K2AgMg4Ga4NOF24 in Pm, start: HSE06; G0W0@HSE06; minimum direct G0W0 band gap (HSE06 starting point): 6.45 eV; G0W0 offset of the lowest direct gap above the band gap (HSE06 starting point): 0.00 eV
NaF3 in R-3m; G0W0@HSE06; minimum direct G0W0 band gap (HSE06 starting point): 7.62 eV; G0W0 offset of the lowest direct gap above the band gap (HSE06 starting point): 0.00 eV